Computed values

HSE06 hybrid DFT gives B2H8NaRb (R-3m) a computed minimum direct band gap of 7.25 eV.
r2SCAN meta-GGA predicts that BaCa2TiO5 (Immm) has a high-frequency dielectric constant ε∞ of 4.36, a lowest optical phonon frequency ω_opt(Γ) of 86 cm^-1, a frequency of the highest optical mode at the Γ point (LO–TO splitting included) of 734 cm^-1 and an average frequency ω_avg of the polar lattice vibrations of 135 cm^-1.